First-principles data

## IrSi (#62), migration of the phosphorus interstitial, P substitutional on a Si site by kick-out in the ground state, highest saddle of [010] migration, P coordinated by 5 Ir + 3 Si, host Si atoms off their lattice sites
r2SCAN results
Bader charge of P: -0.25 e
Bader volume of P: 13.1 Å³